Calculated properties

1. Zr7In (No. 65), at 3 GPa: GAM N(E) within ~0.2 eV of E_F 1.214 states/eV per atom
2. Sr2OsRhO6 (No. 148): optB88-vdW N(E) within ~0.2 eV of E_F 0.317 states/eV per atom, spin polarisation near the Fermi level 42.76 %, largest atomic spin magnetic moment 1.653 μ_B
3. CdScBi (No. 129): WC N(E) within ~0.2 eV of E_F 0.512 states/eV per atom
4. NiCo4 (No. 139): MS0 N(E) within ~0.2 eV of E_F 0.698 states/eV per atom, spin polarisation near the Fermi level -56.49 %, largest atomic spin magnetic moment 1.779 μ_B